First-principles data

Fe2PtPd4Ni5 [Pm], +2.25% biaxial strain in the (001) plane, other dimensions held by MACE-MPA-0 (machine-learned potential) -> E_strain 16.31 meV/atom, half-trace of the in-plane stress tensor (compression negative) 8.267 GPa
Cs2Mg2KTlTe4 [Cm], +3% shear strain between [100] and [010] by DFT (r2SCAN) -> E_strain 1.429 meV/atom, shearing stress (τ) 0.361 GPa
Ga4In3P3Sb4 [R3m, #160], under uniaxial strain of +2.25% in the [0001] direction by BEEF-vdW -> E_strain 3.766 meV/atom, tension-positive uniaxial stress 1.826 GPa
Al2Cd2Se3Te2 [P-3m1, #164], biaxially strained by +1.5% in the (0001) plane by rev-vdW-DF2 -> E_strain 3.237 meV/atom, half-trace of the in-plane stress tensor (compression negative) 1.311 GPa
2H-ScCuO2 [P63/mmc], +1.5% uniaxial strain along [0001], other dimensions held by MACE-MPA-0 (machine-learned potential) -> E_strain 2.967 meV/atom, tension-positive uniaxial stress 4.714 GPa
Cu2CoSnS4 (copper cobalt tin sulfide) [Fmm2, #42], -3% strain along the [010] axis, no transverse cell relaxation by MACE-MPA-0 (machine-learned potential) -> E_strain 5.826 meV/atom, tension-positive uniaxial stress -3.195 GPa
Co4FeGa2Mn [R3m, #160], (11-20) biaxial strain, ε∥ = +3.6%, ε⊥ = 0 by MACE-MPA-0 (machine-learned potential) -> E_strain 36.83 meV/atom, half-trace of the in-plane stress tensor (compression negative) 12.50 GPa
MgCo2BiO6 [R3], -1% biaxial strain in the (0001) plane by PET-OMAD-S (machine-learned potential) -> E_strain 2.216 meV/atom, half-trace of the in-plane stress tensor (compression negative) -3.632 GPa
TiTaIrNi5 [Pmm2], -0.5% biaxial strain in the (010) plane by PET-OMat-S (machine-learned potential) -> E_strain 0.688 meV/atom, half-trace of the in-plane stress tensor (compression negative) -1.753 GPa
CuGeP3Si [Cm, #8], biaxially strained by -2.25% in the (100) plane by PET-OMat-S (machine-learned potential) -> E_strain 10.74 meV/atom, half-trace of the in-plane stress tensor (compression negative) -4.090 GPa
C11b niobium disilicide [I4/mmm, #139], shear strain of +6.75% between the [100] and [001] directions by CHGNet 0.3.0 (machine-learned potential) -> E_strain -3.532 meV/atom, shearing stress (τ) 0.844 GPa
β-tridymite silica [P6_3/mmc, #194], shear strain of +1.5% between the [11-20] and [0001] directions by non-SCC DFTB (tight binding) -> E_strain 0.541 meV/atom, shearing stress (τ) 0.713 GPa
AlBi2InN4Sc8 [Imm2, #44], biaxially strained by +3% in the (001) plane by PET-OMAD-S (machine-learned potential) -> E_strain 17.54 meV/atom, half-trace of the in-plane stress tensor (compression negative) 5.316 GPa
Ge3Si [P3m1, #156], biaxially strained by -1.5% in the (0001) plane by SCAN -> E_strain 6.462 meV/atom, half-trace of the in-plane stress tensor (compression negative) -3.189 GPa
Pd5SeY [P4/mmm, #123], +3% strain along the [001] axis, no transverse cell relaxation by PET-OMAD-S (machine-learned potential) -> E_strain 8.950 meV/atom, tension-positive uniaxial stress 5.526 GPa
K2O6TaZr [Fm-3m, #225], biaxially strained by +1.5% in the (001) plane by SevenNet-l3i5 (machine-learned potential) -> E_strain 6.571 meV/atom, half-trace of the in-plane stress tensor (compression negative) 4.802 GPa
layered lithium niobite, under uniaxial strain of -3.6% in the [11-20] direction by SevenNet-0 (machine-learned potential) -> E_strain 7.503 meV/atom, tension-positive uniaxial stress -6.885 GPa
Ga6P2AsSb3 [P3m1], +1% biaxial strain in the (0001) plane by DFT (PBEsol) -> E_strain 2.142 meV/atom, half-trace of the in-plane stress tensor (compression negative) 1.339 GPa
Cu2HgSSe3Sn [Cm, #8], under uniaxial strain of -1.5% in the [001] direction by DFT (r2SCAN) -> E_strain 1.076 meV/atom, tension-positive uniaxial stress -0.903 GPa
TaAs (tantalum arsenide) [I4_1md, #109], under uniaxial strain of -1% in the [100] direction by DFT (PBEsol) -> E_strain 0.946 meV/atom, tension-positive uniaxial stress -1.726 GPa
AlTi6W5 [Immm, #71], under uniaxial strain of -3% in the [100] direction by EAM (force field) -> E_strain 10.71 meV/atom, tension-positive uniaxial stress -6.599 GPa
Al2HgPo4 [I-4, #82], biaxially strained by +2% in the (001) plane by DFT (r2SCAN) -> E_strain 2.591 meV/atom, half-trace of the in-plane stress tensor (compression negative) 0.569 GPa
C10H10F6ClN2P [C2/m], +4.5% shear strain between [100] and [010] by rVV10 -> E_strain 0.093 meV/atom, shearing stress (τ) 0.056 GPa
AgCdGaSeTe2 [Cc, #9], biaxially strained by +3% in the (100) plane by DFT (PBEsol) -> E_strain 13.24 meV/atom, half-trace of the in-plane stress tensor (compression negative) 2.417 GPa